Task: estimate the r²SCAN + one-dimensional multiphonon theory with HSE06 coupling result for Cu on Si's site in 4H-SiC (space group P63mc) (on the hexagonal site of Si, net spin 1 μB at charge -2 and 0 μB at charge -3) (remark: such values missed their lab check badly, and real capture can be far faster).
Answer: direct MPE electron capture cross section at 300 K (initial charge -2) 2.1e-19 cm²

Task: estimate the DD-r²SCAN + one-dimensional multiphonon theory with HSE06 coupling result for interstitial H next to interstitial H in monoclinic HfO2 (space group P21/c) (net spin 0 μB at charge +2 and 1 μB at charge +1) (remark: one charge is never the lowest (negative U); the pair isn't bound at some charges; from an extrapolated curve; near or past the s-wave limit, so it only shows fast capture; such values missed their lab check badly, and real capture can be far faster).
Answer: direct MPE electron capture cross section at 300 K (initial charge +2) 5.2e-12 cm²